Computed values

Calculations on an Ag interstitial defect in alpha-silicon nitride with HSE06 hybrid DFT (remark: this charge state isn't settled) yield a distance between Ag and its nearest neighbor N in the +1 charge state of 2.32 Å, a distance between Ag and its nearest neighbor N in the 0 charge state of 2.41 Å, a distance between Ag and its nearest neighbor Si in the -1 charge state of 2.51 Å and a distance between Ag and its nearest neighbor N in the -4 charge state of 2.46 Å.

With HSE06 hybrid DFT, we obtain for silver on the boron site in freestanding monolayer h-BN (remark: such sites, shapes and spins missed their lab check) a shortest Ag–N interatomic distance at charge +1 of 2.10 Å, a Bader charge of the Ag atom in charge state +1 of 0.80 e, a total spin moment, charge state 0 of 2 μ_B, a shortest Ag–N interatomic distance at charge 0 of 2.08 Å, a Bader charge of the Ag atom in charge state 0 of 0.78 e and a total spin moment, charge state -1 of 1 μ_B.

Calculations on an Ag interstitial defect in ordered In$_{0.125}$Al$_{0.875}$N (Cm) (alloy with ordered site occupancies) with r2SCAN meta-GGA (remark: this charge state isn't settled) yield a distance between Ag and its nearest neighbor N in the +2 charge state of 2.06 Å and a distance between Ag and its nearest neighbor N in the 0 charge state of 2.08 Å.